| Formula | Case | Method | Remark | Result |
|---|---|---|---|---|
| reaction Ru(cymene)(tmm)* → Ru(CH2C(CH)CH2)(cymene)* + H* on Ru(0001) | cymene: p-cymene, tmm: trimethylenemethane | optB88-vdW//rev-vdW-DF2 | the same calculation in rev-vdW-DF2 missed its lab check; the path may rise further; only an estimate, as no saddle converged | activation barrier relative to the adsorbed reactant 0.54 eV; apparent activation energy relative to the gas-phase reactant -1.19 eV |
| the reaction CH3NH* → CH2NH* + H* on Mo(111) | - | rev-vdW-DF2 | this method missed its lab check | activation barrier relative to the adsorbed reactant 0.67 eV |